Calculations on As4Se5 (space group P21/m) (at 3 GPa) with rVV10 (remark: without LO-TO splitting) yield a highest optical phonon frequency at Γ of 236 cm^-1.
With r²SCAN, we obtain for MgZn$_5$S$_2$Se$_4$ (space group Cm) ([001] axis strained by -1.5%, remaining dimensions unchanged) (remark: without LO-TO splitting) a highest optical phonon frequency at Γ of 359 cm^-1.
Calculations on HfTa$_3$Cr$_8$ (space group P$\bar{4}$m2) with PET-OMat-S (machine-learned potential) (remark: without LO-TO splitting) yield a highest optical phonon frequency at Γ of 398 cm^-1.
With r²SCAN, we obtain for Hg4ZnSe2Te3 (space group R3m) (-3% biaxial strain in the (11-20) plane) (remark: without LO-TO splitting) a highest optical phonon frequency at Γ of 188 cm^-1.
With rVV10, we obtain for HfTiSe$_2$Te$_2$ (space group P2/m) (uniaxial strain ε = -1% along [010]) (remark: without LO-TO splitting) a highest optical phonon frequency at Γ of 232 cm^-1.
Calculations on Ba$_2$OsInO$_6$ (space group Fm$\bar{3}$m) with MACE-MPA-0 (machine-learned potential) (remark: not the ground state; without LO-TO splitting) yield a highest optical phonon frequency at Γ of 709 cm^-1.
Calculations on Ta$_3$Nb$_3$As$_3$Sb$_2$P (space group C2) (pressure: 6 GPa) with vdW-DF2 (remark: without LO-TO splitting) yield a highest optical phonon frequency at Γ of 335 cm^-1.
With GGA-PBEsol, we obtain for HfZr$_2$Au (space group P4/mmm) (remark: without LO-TO splitting) a highest optical phonon frequency at Γ of 175 cm^-1.
Calculations on GaAl2PAs2 (space group I-4m2) with GGA-PBEsol (remark: without LO-TO splitting) yield a highest optical phonon frequency at Γ of 413 cm^-1.
With r²SCAN, we obtain for ordered PdAl$_{0.5}$Ga$_{0.5}$ (space group P4/mmm) (remark: without LO-TO splitting) a highest optical phonon frequency at Γ of 250 cm^-1.
With r²SCAN, we obtain for In2AlGaAs2Sb2 (space group Pm) (-1.5% biaxial strain in the (001) plane) (remark: without LO-TO splitting) a highest optical phonon frequency at Γ of 337 cm^-1.
With HSE, we obtain for CoPd$_5$ (space group P$\bar{6}$2m) (remark: doubtful: the run may have ended in a false, metastable or unconverged electronic or spin state; without LO-TO splitting) a highest optical phonon frequency at Γ of 204 cm^-1.
Calculations on LiSrAs (space group P-6m2) with PET-OMat-S (machine-learned potential) (remark: without LO-TO splitting) yield a highest optical phonon frequency at Γ of 387 cm^-1.
With rVV10, we obtain for bismuthinite (bismuth sulfide) (+1.5% biaxial strain parallel to (100), zero out-of-plane strain) (remark: without LO-TO splitting) a highest optical phonon frequency at Γ of 276 cm^-1.
Calculations on V$_4$FeW$_3$ (space group Im$\bar{3}$m) ([110], [001] shear strain component = +3.6%) with GGA-PBEsol (remark: without LO-TO splitting) yield a highest optical phonon frequency at Γ of 329 cm^-1.
Calculations on CaLa$_2$Zn (space group P4/mmm) (+0.8% equibiaxial strain in (100)) with HSE (remark: without LO-TO splitting) yield a highest optical phonon frequency at Γ of 138 cm^-1.